DFT results

Formula, System, Theory, Remark, Relaxation volume ΔV_rel [Å³], Slope of the defect formation energy versus biaxial strain in the (001) plane (tensile positive) [meV/%], Formation energy change per unit tensile strain under [100] uniaxial stress [meV/%]
cubic TaC, vacancy on the carbon sublattice (V_C), RPBE, not checked against measurements, -1.4, 43, 18